Simulation summary

Ir2RuWO8 (Cmm2) by AM05 → density of states N(E) averaged over approximately EF ± 0.4 eV 0.491 states/eV per atom
(001)-oriented ZrScGe surface (P4/nmm), 15.0-Å-thick slab by r²SCAN+rVV10 → WF 3.20 eV
ScPd4As2 (P42/mnm), (001) surface, 8.0 Å film by HSE06 → density of states N(E) averaged over approximately EF ± 0.2 eV 0.474 states/eV per atom
Ga2In3Ba3 (P63/mmc), neutral nitrogen at an interstitial site (N_i), 32-site supercell by r²SCAN+SOC → density of states N(E) averaged over approximately EF ± 0.4 eV 0.445 states/eV per atom
Cu2Ti (P6/mmm), niobium-for-titanium substitution (Nb_Ti), 1 out of 9 by vdW-DF3-opt1 → substitutional energy 0.23 eV
Sn2PdAu3In3 (P3m1), arsenic-for-tin substitution (As_Sn) (10-fold site), 1 out of 8 by PBEsol → density of states N(E) averaged over approximately EF ± 0.4 eV 0.368 states/eV per atom
kesterite Cu2ZnGeS4 (I-4) by LDA → calculated widest gap in the density of states around EF 0.598 eV, calculated energy gap between occupied and unoccupied states 0.598 eV [experiment: band gap = 1.85 eV (kesterite, direct)]
Si2GeSn (P2/m), aluminum-for-silicon substitution (Al_Si) (next to 1 Ge and 3 Si), 1 out of 16 by r²SCAN+SOC → substitutional energy -0.38 eV
AlMoWTi (F-43m), neutral antisite titanium on the aluminum sublattice (Ti_Al), 32-atom simulation cell, with respect to the elemental phases by HSE06 (remark: doubtful: it includes the strain energy of another functional's geometry) → defect formation energy -0.57 eV
Ta2S3 (P21/m), (110) surface, 8.6 Å film by HSE06 (remark: doubtful: this k-mesh is coarse for a metal) → electron affinity 2.87 eV
Rb2Cd2OSe2 (C2/m), (010) surface, 4.3 Å film by r²SCAN+D4 → ionization energy 3.10 eV
Mo2Zn3O9 (P21/m), cadmium-for-molybdenum substitution (Cd_Mo) (site 2 of 2), 1 out of 4 by PBEsol → substitutional energy 11.59 eV
Zn3AuPd2 (P4/mmm), neutral antisite zinc on the palladium sublattice (Zn_Pd), 24-atom simulation cell, with respect to the elemental phases by HSE06 (remark: doubtful: it includes the strain energy of another functional's geometry) → defect formation energy 1.46 eV
Pt2Te3 (C2/m), germanium-for-platinum substitution (Ge_Pt) (next to 3 Pt and 3 Te), 1 out of 12 by r2SCAN → cell length a 6.984 Å, b lattice parameter 4.031 Å, lattice constant c 17.93 Å, average distance from the impurity site to the 6 nearest atoms 2.728 Å, change in average atomic volume 0.670 %
(010)-oriented Cd2Mg2S3Se surface (Cm), 6.2-Å-thick slab by PBEsol+D3(BJ) → electron affinity 3.67 eV
Mg3SiO (Imma) by MACE-MPA-0 (machine-learned potential) (remark: doubtful) → average volume per atom 15.4 Å³/atom
Bi3La4Mg4SbO2 (Amm2) by HSE06 → calculated bandgap 0.00 eV
CsZn4As3 (P4/mmm), neutral As vacancy (4-fold site), 32-atom cell, from the pure elements by LDA (remark: doubtful: it includes the strain energy of another functional's geometry) → defect formation energy 2.40 eV
Ga4Au2AgCuO8 (C2/m) by MACE-MPA-0 (machine-learned potential) → S-wave velocity of the polycrystalline material 2.405 km s⁻¹, Debye temperature derived from elastic moduli 347.7 K
Hf3PtSe8 (P-3m1), neutral Se vacancy (site 4 of 4), 36-atom cell by r²SCAN+D3(BJ) → mean outward NN displacement Δr around the defect 0.319 Å, greatest distance moved by any host atom 0.341 Å
ZnHgSe2 (Pmn21) by r2SCAN → VRH shear modulus G 20.27 GPa, VRH Young's modulus 54.26 GPa, ν_VRH 0.339, isotropic aggregate VP 3.494 km s⁻¹, S-wave velocity of the polycrystalline material 1.726 km s⁻¹, Debye temperature derived from elastic moduli 195.1 K
(001)-oriented Pb5S4Se surface (I4/m), 11.9-Å-thick slab by HSE06 → calculated bandgap 2.20 eV
(010)-oriented Ni6Pt5Mn surface (Cmmm), 5.6-Å-thick slab by PBEsol+DMFT → largest local d moment surviving at long times in the paramagnet 3.759 Bohr magnetons, largest instantaneous d-electron local moment 3.888 Bohr magnetons
(010)-oriented MoW2Ta surface (Imm2), 4.5-Å-thick slab by vdW-DF3-opt1 (remark: doubtful: it includes the strain energy of another functional's geometry) → surface formation energy 3.24 J/m^2